Computed values

Calculations on Ir-193 Mossbauer data on trigonal InGeIrO$_6$ (space group P$\bar{3}$1c, No. 163) with r²SCAN yield an isomer shift (IS) at the Ir site relative to Ir metal of -0.15 mm/s.
With r²SCAN, we obtain for Ir-193 Mossbauer data on tetragonal SrMnIrSi$_2$ (space group I$\bar{4}$m2, No. 119) an isomer shift (IS) at the Ir site relative to Ir metal of 0.21 mm/s.
Calculations on Ir-193 Mossbauer data on cubic TiRhIrZn (space group F$\bar{4}$3m, No. 216) with r²SCAN yield an isomer shift (IS) at the Ir site relative to Ir metal of 0.21 mm/s and a QS(Ir) of 0.00 mm/s.
With r²SCAN, we obtain for iridium-193 Mössbauer spectra of tetragonal Hf-Ir-Bi compound Hf4IrBi2 (space group I4/mcm) an isomer shift (IS) at the Ir site relative to Ir metal of 1.88 mm/s.
With r²SCAN, we obtain for Ir-193 Mossbauer data on cubic Sr$_2$NiIrO$_6$ an isomer shift (IS) at the Ir site relative to Ir metal of 0.76 mm/s.
With r²SCAN, we obtain for the 193Ir Mössbauer spectrum of IrPtZn6 (space group Fmmm) an isomer shift (IS) at the Ir site relative to Ir metal of -0.81 mm/s.
With r²SCAN, we obtain for Ir-193 Mossbauer data on tetragonal LaIr$_4$Zn$_8$ (space group I4/mmm, No. 139) an isomer shift (IS) at the Ir site relative to Ir metal of -0.25 mm/s.
With r2SCAN+rVV10, we obtain for Ir-193 Mossbauer data on tetragonal Ba$_2$IrCuN (space group P4/mmm, No. 123) an isomer shift (IS) at the Ir site relative to Ir metal of 1.80 mm/s.